C14H14N2NiO5S2 (P-1) was studied in r2SCAN+rVV10, where its maximum spin moment within an atomic sphere equals 1.64 μ_B.

Within r2SCAN, NiCoP6 (C2/m, monoclinic) is found to have a Co 3d contribution to N(EF) in states per eV per Co atom of 0.65, a Ni 3d contribution to N(EF) in states per eV per Ni atom of 0.87 and a P 3p contribution to N(EF) in states per eV per P atom of 0.24.

Within r2SCAN+U, GaMn2CeO6 (R3, rhombohedral) is found to have a local magnetic moment on Ce of 0.81 μ_B.

Within r2SCAN+rVV10, RbLi2N3H6 (Cmcm, orthorhombic) is found to have a c-axis hole effective mass of 0.76 mₑ, an effective mass of holes in the b direction of 8.1 mₑ and an a-axis hole effective mass of 19 mₑ.

Sn3InAu4La2 (P-4m2, tetragonal) was studied in r2SCAN, where its energy width ΔE of the hyperbolic window equals 0.00 eV and its average interband contribution to Im(ε) in the 800–2500 nm range equals 25.

Within r2SCAN, Zr2AuZn (Amm2) is found to have an energy width ΔE of the hyperbolic window of 0.00 eV and an average interband contribution to Im(ε) in the 800–2500 nm range of 38.

C13H10BrN3 (P2_1, monoclinic) was studied in r2SCAN+rVV10, where its number of 2p electrons per carbon atom in filled states equals 2.8, its occupied C 2p band center relative to the valence band maximum equals -5.23 eV, its number of 1s electrons per hydrogen atom in filled states equals 0.7, its occupied H 1s band center relative to the valence band maximum equals -6.02 eV, its number of 2p electrons per nitrogen atom in filled states equals 3.3 and its occupied N 2p band center relative to the valence band maximum equals -4.81 eV.

BaMgNiGa2 (P4/mmm) was studied in r2SCAN, where its imaginary part of the interband dielectric function at 0.5 eV equals 28, its imaginary part of the interband dielectric function at 0.75 eV equals 21, its imaginary part of the interband dielectric function at 1 eV equals 18, its imaginary part of the interband dielectric function at 1.25 eV equals 22, its imaginary part of the interband dielectric function at 1.5 eV equals 22 and its imaginary part of the interband dielectric function at 2 eV equals 27.

Within r2SCAN, Pu2CrBa3O9 (P-3m1, trigonal) is found to have a local magnetic moment on Cr of -2.40 μ_B.

U3K3GeS8 (R-3m, rhombohedral) was studied in r2SCAN+rVV10, where its charge-current spin polarization Pj equals 100 %.

Ruthenium-99 Mössbauer spectra of RuNiMoW (Pmmm, orthorhombic) was studied in r2SCAN, where its isomeric shift of ruthenium referred to Ru metal equals 0.08 mm/s, its ruthenium nuclear quadrupole coupling e²Qq equals -0.22 mm/s, its Vzz(Ru) equals -2.84 ×10²¹ V/m² and its electric field gradient asymmetry η at the ruthenium nucleus equals 0.01.

InZnPt (P-62m, hexagonal) was studied in r2SCAN, where its Pt 5d contribution to N(EF) in states per eV per Pt atom equals 0.15, its Zn 3d contribution to N(EF) in states per eV per Zn atom equals 0.008, its In 5s contribution to N(EF) in states per eV per In atom equals 0.094 and its In 5p contribution to N(EF) in states per eV per In atom equals 0.31.